First-principles data

r2SCAN+rVV10 with HSE06 band edges run on cubic GaAs(110)/cubic La2Zr2O7(110) heterointerface finished: valence band lineup (film measured from the substrate) = 3.43 eV, conduction band lineup (film measured from the substrate) = -0.816 eV
r2SCAN+rVV10 with HSE06 band edges run on rhombohedral BaB2O4(11-20)/cubic Ge(111) heterointerface finished: valence band lineup (film measured from the substrate) = -3.94 eV, conduction band lineup (film measured from the substrate) = 2.11 eV